BEEF-vdW run on silicon ditelluride (SiTe2) (space group Pa-3) finished: density of states within about 0.4 eV of the Fermi level = 0.644 states/eV per atom